DFT results

[DFT-r2SCAN] CsVI3 in P63/mmc, no. 194: E_f = -1.27 eV per atom
[r²SCAN+U] CuMnO2 in C2/c, no. 15: E_f = -1.48 eV per atom
[DFT-r2SCAN] HfOs3 in Pm-3m: E_f = -0.08 eV per atom
[DFT-PBEsol] LiMgAs in F-43m: E_f = -0.74 eV per atom
[r²SCAN+rVV10] RbCuBr4 in C2/c, no. 15: E_f = -0.85 eV per atom
[DFT-r2SCAN] Mg2IrH7 in R-3m, no. 166: E_f = -0.38 eV per atom
[DFT-PBE] paramontroseite VO2: E_f = -2.30 eV per atom; vs measured: V2O4 (lenoblite): formation enthalpy = -1435 kJ/mol (298 K)
[DFT-r2SCAN] Gd4Au5Sn3 in P-43m, no. 215: E_f = -0.81 eV per atom
[DFT-r2SCAN] Eu2HF3 in P21/m, no. 11: E_f = -3.22 eV per atom
[DFT-r2SCAN] Li4Mn2AgAs3 in Pmm2, no. 25: E_f = -0.62 eV per atom
[r²SCAN+rVV10] La6PdI10 in P-1, no. 2, spin polarization neglected: E_f = -1.51 eV per atom
[DFT-PBE] Li2B2H7(BH4) in P1, no. 1: E_f = -0.24 eV per atom
[HSEsol] BaCaHg2O4 in R-3m, no. 166: E_f = -1.71 eV per atom
[r²SCAN+U] Ba2VWO6 in R-3m, no. 166: E_f = -2.81 eV per atom
[DFT-r2SCAN] MnNbAsO2 in Ama2, no. 40: E_f = -1.72 eV per atom
[DFT-r2SCAN] Ba4Ir5Cd in C2/m, no. 12: E_f = -0.22 eV per atom
[DFT-r2SCAN] KCu2TaS4 in Ama2, no. 40: E_f = -1.01 eV per atom
[DFT-PBE] AgMnTe2 in I-42d: E_f = -0.06 eV per atom
[DFT-r2SCAN] Co3VSe4 in P-43m, no. 215: E_f = -0.39 eV per atom
[DFT-r2SCAN] Ti3SbN in Cmcm, no. 63: E_f = -1.11 eV per atom
[DFT-r2SCAN] Ta3NbGa2C2 in P3m1, no. 156: E_f = -0.59 eV per atom
[r²SCAN+rVV10] BeGa2Te4 in I-4, no. 82: E_f = -0.41 eV per atom
[PBE0] LiTl2InF6 in Fm-3m, no. 225: E_f = -2.42 eV per atom
[DFT-r2SCAN] TiTa4C5 in I4/mmm: E_f = -0.78 eV per atom